Calculated properties

- Cu3Ag3Sn2In2 (space group Pm): r2SCAN+SOC density of states within about 0.2 eV of the Fermi level 0.328 states/eV per atom
- tetragonal InAuPd$_2$ (space group P4/mmm): DFT (PBEsol) (remark: without LO-TO splitting) highest zone-center phonon frequency 187 cm⁻¹
- stannite-type copper zinc germanium sulfide, +2% axial strain in the [001] direction: rSCAN theoretical smallest direct gap 0.845 eV [observed: unstrained Cu2ZnGeS4 (stannite, I-42m): band gap 2.25 eV (300 K, direct)]
- Ni2AgSn (space group Ama2), at 6 GPa: DFT (PBEsol) volume 13.8 Å³ per atom
- rhombohedral Pd$_2$CuSn$_3$ (space group R$\bar{3}$c): DFT (PBEsol) bulk modulus 113 GPa
- trigonal Hg$_6$S$_5$Se (space group P31m): Stillinger-Weber (force field) elastic constant C44 20.97 GPa, Poisson's ratio (Hill average) 0.341, longitudinal speed of sound in a polycrystal 3.514 km/s, transverse speed of sound in a polycrystal 1.726 km/s, elastic Debye temperature 195.8 K
- trigonal TiV$_2$Si$_2$C$_5$ (space group P3m1): DFT (PBEsol) volume 11.2 Å³ per atom
- ZnFe2O4 (space group Imma): r2SCAN meta-GGA theoretical band gap 0.78 eV [observed: ZnFe2O4 (spinel, Fd-3m): optical gap 1.9 eV (indirect)]
- tetragonal HgPt$_2$Sc (space group P4/mmm): r2SCAN meta-GGA (remark: doubtful: two programs disagree under PBEsol) refractive index at 193 nm 1.089
- orthorhombic SnCoCuAg (space group Pmmm): optB88-vdW (remark: without LO-TO splitting) highest zone-center phonon frequency 208 cm⁻¹
- Pb2HgZn2Te5 (space group R3m): DFT (PBEsol) (remark: doubtful: the gap is so narrow that the bands may be inverted) mean electron effective mass 0.38 electron masses
- rhombohedral AlLaS$_3$ (space group R$\bar{3}$c), -1.5% axial strain in the [1$\bar{1}$00] direction: MN15 (remark: doubtful: the cells may differ in a second way, such as a distortion that only some of them made, so their differences needn't come from the stated change) theoretical band gap 4.08 eV